Simulation summary

When NbLiN₂ [P2₁/m] is calculated with hybrid DFT (HSE06), the theoretical band gap is 2.06 eV.